Simulation summary

At the transition-state theory on r2SCAN+rVV10 level, the reaction O-SiMe3* + O3 → O-SiMe2(OOOMe)* (oxidant's insertion; following O-H* + SiMe3(NMe2) → O-SiMe3* + HNMe2; the grafted Si is bonded to one O of the surface) on α-cristobalite SiO2(101) with 4.9 Q3 silanols (single Si-OH) per nm² (1.63 nm² simulation cell) (remark: not checked against measurements; one determinant describes ozone poorly) shows a base-10 logarithm of the rate constant (s⁻¹) at 300 °C, with the adsorbed state as the initial state of 2.5 and a base-10 logarithm of the rate constant (s⁻¹) at 400 °C, with the adsorbed state as the initial state of 3.8.
At the transition-state theory on HSE06-D3(BJ)//r2SCAN+rVV10 level, the reaction H* + H* → H2(g) (recombinative desorption) at neighbouring atoms of two dimers in one row (Si-H and Si-H) on otherwise clean Si(001)-2×1 at ε∥ = −1.5% (2.29 nm² simulation cell) (remark: r2SCAN+rVV10 missed its lab check on barriers; a state with two lone dangling bonds may have a lower, spin-polarized form) shows a log10 k (k in s⁻¹) at 400 °C of -1.4, a log10 k (k in s⁻¹) at 600 °C of 2.0, a log10 k (k in s⁻¹) at 800 °C of 4.1 and a log10 k (k in s⁻¹) at 1000 °C of 5.6.
At the transition-state theory on rev-vdW-DF2//r2SCAN+rVV10 level, the reaction H* + H* → H2(g) (recombinative desorption; both atoms leave one Ge atom) with both atoms from the first of two neighbouring top atoms that aren't dimerised (GeH-H and GeH-H) on H-covered Si(001)-2×1, with its top two layers of Ge (2.36 nm² cell) (remark: r2SCAN+rVV10 missed its lab check on barriers) shows a log10 k (k in s⁻¹) at 400 °C of 2.9, a log10 k (k in s⁻¹) at 600 °C of 5.4, a log10 k (k in s⁻¹) at 800 °C of 7.0 and a log10 k (k in s⁻¹) at 1000 °C of 8.1.
At the transition-state theory on HSE06-D3(BJ)//r2SCAN+rVV10 level, the reaction Br* + H* → HBr(g) (recombinative desorption) at two bonded surface atoms (Ge-Br and Ge-H) on H-terminated Ge(110) except at the reaction site (1.36 nm² simulation cell) (remark: r2SCAN+rVV10 missed its lab check on barriers; the products lie above the transition state) shows a log10 k (k in s⁻¹) at 300 °C of -4.2, a log10 k (k in s⁻¹) at 400 °C of -1.6 and a log10 k (k in s⁻¹) at 500 °C of 0.3.
According to transition-state theory on r2SCAN+rVV10, the reaction N-Hf(NMe2)3* + N2H4 → N-Hf(NMe2)2(NHNH2)* + HNMe2 (co-reactant's ligand exchange; following N-H* + Hf(NMe2)4 → N-Hf(NMe2)3* + HNMe2; the grafted Hf is bonded to one NH and one NH2 of the surface) on NH2/NH-terminated β-Si3N4(0001) (6.0 NH2 nm⁻², 6.0 NH nm⁻²) (1.50 nm² simulation cell) (remark: this method missed its lab check on barriers; a higher saddle may lie on the way) has a base-10 logarithm of the rate constant (s⁻¹) at 100 °C, with the adsorbed state as the initial state of -0.9, a base-10 logarithm of the rate constant (s⁻¹) at 200 °C, with the adsorbed state as the initial state of 2.0, a base-10 logarithm of the rate constant (s⁻¹) at 300 °C, with the adsorbed state as the initial state of 4.0 and a base-10 logarithm of the rate constant (s⁻¹) at 400 °C, with the adsorbed state as the initial state of 5.3.